RPBE run on O vacancy near the amorphous Al2O3/amorphous SiO2 interface, 6.1 Å into the amorphous SiO2 from interface 1, total charge 0, reaction: among the atoms of Si-Si + a free H atom, a step that forms Si-H (remark: one path at one site in one model; may include a change elsewhere in the stack; not checked against measurements) finished: final-state energy vs. neutral site plus a gas-phase H atom = -3.03 eV